Simulation summary

1. IrB (P-6m2), (11-20) surface, 13.6 Å film: DFT (PBEsol) surface formation energy 2.5 J m⁻²
2. Ti4SnC2Se (P-6m2), (11-20) surface, 4.8 Å film: r2SCAN+rVV10 surface formation energy 2.2 J m⁻²
3. (001) In₃Se₂S₂ surface (C2/m, #12), thickness t = 19.9 Å: r2SCAN meta-GGA surface formation energy 0.3 J m⁻²
4. BaSrW2O8 (I-4m2), (100) surface, 11.8 Å film: HISS+SOC (remark: doubtful: it includes the strain energy of another functional's geometry) surface formation energy 0.3 J m⁻²
5. Sc₄Ni₅Zn intermetallic (P4/mmm, #123), (110) surface, thickness t = 4.4 Å: HSEsol (remark: doubtful: it includes the strain energy of another functional's geometry) surface formation energy 1.4 J m⁻²
6. Ru₅RhPt₂ intermetallic (P3m1, #156), (112̄0) surface, thickness t = 6.8 Å: MS0 (remark: doubtful: it includes the strain energy of another functional's geometry) surface formation energy 3.2 J m⁻²
7. (112̄0) ScSH surface (P6̄m2, #187), thickness t = 3.5 Å: WC surface formation energy 1.1 J m⁻²
8. (101) tetragonal LiYF₄ surface, thickness t = 9.3 Å: SevenNet-l3i5 (machine-learned potential) (remark: doubtful: the cell's symmetry or starting geometry may have kept it from a lower structure) surface formation energy 0.9 J m⁻²
9. LaYPd2In4 (Amm2), (010) surface, 9.1 Å film: r2SCAN+D3(BJ)-ATM (remark: doubtful: it includes the strain energy of another functional's geometry) surface formation energy 1.2 J m⁻²
10. (111) L12 MnPd₃ surface (Pm3̄m, #221), thickness t = 8.9 Å: MACE-MPA-0 (machine-learned potential) surface formation energy 1.4 J m⁻²
11. Sc₂Ru₃Al intermetallic (Cmmm, #65), (100) surface, thickness t = 10.8 Å: r2SCAN+SOC (remark: doubtful: it includes the strain energy of another functional's geometry) surface formation energy 2.2 J m⁻²
12. NiZn₂Al₆ intermetallic (P6̄2m, #189), (101̄0) surface, thickness t = 17.9 Å: HSE12s (remark: doubtful: it includes the strain energy of another functional's geometry) surface formation energy 0.8 J m⁻²
13. (010) LiC₂HO₂ surface (P1̄, #2), thickness t = 9.4 Å: DFT (PBEsol) surface formation energy 0.3 J m⁻²
14. IrNiCu₄ intermetallic (P4/mmm, #123), (110) surface, thickness t = 9.2 Å: SevenNet-l3i5 (machine-learned potential) surface formation energy 1.9 J m⁻²
15. Sr₄GaBi intermetallic (C2/c, #15), (110) surface, thickness t = 15.1 Å: DFT (PBEsol) (remark: doubtful: a label or description may not fit the structure that was computed) surface formation energy 0.4 J m⁻²
16. WRh₃ intermetallic (I4/mmm, #139), (100) surface, thickness t = 7.6 Å: r2SCAN meta-GGA surface formation energy 2.9 J m⁻²
17. Cr₄SnS₈ (chromium tin sulfide) (F4̄3m, #216), (001) surface, thickness t = 10.0 Å: MACE-MPA-0 (machine-learned potential) surface formation energy 0.3 J m⁻²
18. Pb₄CdTe₅ (lead cadmium telluride) (C2/m, #12), (100) surface, thickness t = 3.9 Å: r2SCAN meta-GGA surface formation energy 0.3 J m⁻²
19. ZrRuAl (Cmcm), (100) surface, 6.1 Å film: r2SCAN+SOC (remark: doubtful: it includes the strain energy of another functional's geometry) surface formation energy 2.1 J m⁻²
20. (110) inverse Heusler Mn₂CoSb surface, thickness t = 6.3 Å: vdW-DF-cx (remark: doubtful: it includes the strain energy of another functional's geometry) surface formation energy 1.8 J m⁻²
21. CaPdCuGa₂ intermetallic (I4̄m2, #119), (100) surface, thickness t = 6.4 Å: PET-MAD-S 1.6 (machine-learned potential) surface formation energy 1.1 J m⁻²
22. Cr2Mn (P-3m1), (0001) surface, 12.2 Å film: vdW-DF3-opt1 (remark: doubtful: it includes the strain energy of another functional's geometry) surface formation energy 3.6 J m⁻²
23. ScPd₃Au₃ intermetallic (R3̄, #148), (0001) surface, thickness t = 9.3 Å: r2SCAN meta-GGA surface formation energy 1.1 J m⁻²
24. Ti₄Fe intermetallic (I4/m, #87), (101) surface, thickness t = 11.0 Å: MS-PBEl (remark: doubtful: it includes the strain energy of another functional's geometry) surface formation energy 2.4 J m⁻²
25. NbW₂Mo₃ intermetallic (Cmmm, #65), (010) surface, thickness t = 9.5 Å: mBEEF (remark: doubtful: it includes the strain energy of another functional's geometry) surface formation energy 4.0 J m⁻²
26. Nb₃IrPt₂ intermetallic (P4/mmm, #123), (101) surface, thickness t = 8.2 Å: HSE06 hybrid DFT (remark: doubtful: it includes the strain energy of another functional's geometry) surface formation energy 2.9 J m⁻²
27. MnFe₈ intermetallic (I4/mmm, #139), (100) surface, thickness t = 8.4 Å: PET-OMat-S (machine-learned potential) surface formation energy 2.8 J m⁻²
28. Rh2CoSn (I4/mmm), (100) surface, 4.0 Å film: MS1 (remark: doubtful: it includes the strain energy of another functional's geometry) surface formation energy 1.9 J m⁻²
29. BaCuSi (barium copper silicide) (P6̄m2, #187), (112̄0) surface, thickness t = 10.3 Å: r2SCAN+SOC surface formation energy 0.8 J m⁻²
30. B11 TiAg (P4/nmm), (101) surface, 10.8 Å film: r2SCAN meta-GGA surface formation energy 1.8 J m⁻²
31. WCr₃ intermetallic (Fm3̄m, #225), (110) surface, thickness t = 4.1 Å: r2SCAN meta-GGA surface formation energy 3.3 J m⁻²
32. TiW2CrN2 (P4mm), (110) surface, 6.3 Å film: DFT (PBEsol) surface formation energy 2.4 J m⁻²